Task: estimate the MACE-MPA-0 (machine-learned potential) result for LiNbRhGa in F-43m, cubic.
Answer: shear modulus (Hill average) 88.10 GPa, Young's modulus (Hill average) 226.6 GPa, elastic constant C11 254.1 GPa, elastic constant C12 137.5 GPa, elastic constant C44 116.2 GPa and Poisson's ratio (Hill average) 0.286

Q: What does PET-OMAD-S (machine-learned potential) give for V3Te in I-42m, tetragonal?
A: The shear modulus (Hill average) is 52.22 GPa, the Young's modulus (Hill average) is 141.5 GPa, the elastic constant C11 is 231.2 GPa, the elastic constant C12 is 137.5 GPa, the elastic constant C13 is 125.8 GPa and the elastic constant C33 is 220.9 GPa.